{"compound": "hafnon (HfSiO4)", "system": "(100) facet", "method": "r²SCAN", "remark": "on (100), O next to Hf, H to O", "dissociation barrier of adsorbed H2O with the functional used in this calculation [eV]": 0.34, "energy of the H2O splitting transition state in the functional used for this attempt [eV]": -0.77}